DFT results

Compound & System & Theory & Remark & Result \\
\hline
gas-phase reaction between In(CH$_3$)$_3$ and OH yielding In(CH$_2$)(CH$_3$)$_2$ and H$_2$O by abstraction & - & ωB97M-V//ωB97X-D3(BJ) & this method missed its lab check on activation energies & activation enthalpy at 298 K relative to the separated reactants on the doublet surface -53.5 kJ/mol \\
gas-phase reaction Al(iPr-amd)Cl2 → AlHCl2 + CH3CH(CH3)NC(CH3)NC(CH3)CH3 & iPr-amd: N,N'-diisopropylacetamidinate & ωB97M-V//PBE0-D3(BJ) in PySCF & this method missed its lab check on main-group barriers; the saddle lies below the separated products; a bond opens before this saddle, over an unknown barrier & single-step activation enthalpy at 298 K 187.0 kJ/mol \\
the gas-phase reaction Ti(CH3)2Cp2 → TiCp2 + C2H6 & - & r2SCAN+rVV10//PBE0-D3(BJ) & the same calculation in ωB97M-V missed its lab check on main-group barriers; the products need a change of spin & single-step activation enthalpy at 298 K 161.5 kJ/mol \\
gas-phase ligand exchange MoH2Cp2 + AlI3 → MoHCp2I + AlHI2 & - & PW6B95-D3(BJ)//ωB97X-D3(BJ) & not checked against measurements; the saddle lies below the separated products & Δ‡H at 298 K (singlet PES, referenced to separated reactants) 3.1 kJ/mol \\